Simulation summary

* reaction Ni(CH2CHCH2)2* → Ni(CH2CHCH2)(CH2CHCH)* + H* on Ni-terminated δ-Ni2Si(100) (axes b < a < c) precovered with 7.6 H per nm², lateral cell area: 1.05 nm²: rev-vdW-DF2 (remark: the layer rearranges into a higher form than its reference, and a lower one may exist) C-H distance in the transition state (breaking bond) 1.92 Å, magnitude of the transition state's imaginary frequency (rigid slab) 473 cm-1, net Bader charge on the adsorbate in the transition state -0.31 e, zero-point correction to the forward barrier -0.15 eV
* the reaction Ti(N(CH3)2)2Cl2* → Ti(CH3NCH2)(N(CH3)2)Cl2* + H* on Al-terminated Al3Ti(110) precovered with 17.9 Ti per nm², 1.4 nm² cell: rev-vdW-DF2 (remark: the surface itself rearranges; the program warned about an electronic state; the layer rearranges into a lower form than its reference) C-H distance in the transition state (breaking bond) 1.55 Å, magnitude of the transition state's imaginary frequency (rigid slab) 1062 cm-1, zero-point correction to the forward barrier -0.16 eV